Calculated properties

Q: What does DFT (PBEsol) give for Au$_2$SnSb [No. 166] (+1.5% (11$\bar{2}$0) biaxial strain)?
A: The lowest optical phonon at the zone centre (negative if imaginary) is 74.24 cm⁻¹.

Task: estimate the PET-MAD-S 1.6+D3(BJ) (machine-learned potential) result for Ca2AgSb [Fm-3m].
Answer: lowest optical phonon at the zone centre (negative if imaginary) 69.03 cm⁻¹

Q: What does SevenNet-0 (machine-learned potential) give for PbCd2ZnSe4 [Pm] (+2.4% biaxial strain in the (001) plane)?
A: The lowest optical phonon at the zone centre (negative if imaginary) is 21.17 cm⁻¹.

Task: estimate the MACE-MPA-0 (machine-learned potential) result for TiWN [No. 157].
Answer: lowest optical phonon at the zone centre (negative if imaginary) 54.64 cm⁻¹

Q: What does MACE-MPA-0 (machine-learned potential) give for SnZrPb2O7 [C2]?
A: The lowest optical phonon at the zone centre (negative if imaginary) is -88.22 cm⁻¹.

Task: estimate the PBE0 result for BaMg$_2$H$_6$ [No. 123].
Answer: lowest optical phonon at the zone centre (negative if imaginary) 152.6 cm⁻¹

Q: What does PET-OMat-S (machine-learned potential) give for Ca8SnGeP2 [I4/mmm] (at 2 GPa)?
A: The lowest optical phonon at the zone centre (negative if imaginary) is 81.60 cm⁻¹.

Q: What does r2SCAN meta-GGA give for Cs$_2$AgRhCl$_6$ [No. 164] (+2% (10$\bar{1}$0) biaxial strain)?
A: The lowest optical phonon at the zone centre (negative if imaginary) is 40.20 cm⁻¹, the mean electronic relative permittivity is 3.042 and the long-wavelength refractive index (mean over directions) is 1.744.

Task: estimate the DFT (PBEsol) result for Ba2Cu3AgO4 [C2/m] (-2% uniaxial strain along [010]).
Answer: lowest optical phonon at the zone centre (negative if imaginary) 19.35 cm⁻¹, mean electronic relative permittivity 6.276 and long-wavelength refractive index (mean over directions) 2.505

Q: What does PET-OMat-S (machine-learned potential) give for ZrNbSi$_2$Sb$_2$ [No. 99]?
A: The lowest optical phonon at the zone centre (negative if imaginary) is 101.4 cm⁻¹.

Task: estimate the DFT (PBEsol) result for B20 cobalt monosilicide [No. 198] (under uniaxial strain of -1.2% in the [110] direction).
Answer: lowest optical phonon at the zone centre (negative if imaginary) 203.0 cm⁻¹

Q: What does DFT (PBEsol) give for Cd$_3$Hg$_3$Se$_2$Te$_4$ [No. 8] (under uniaxial strain of +1.2% in the [010] direction)?
A: The lowest optical phonon at the zone centre (negative if imaginary) is 19.91 cm⁻¹.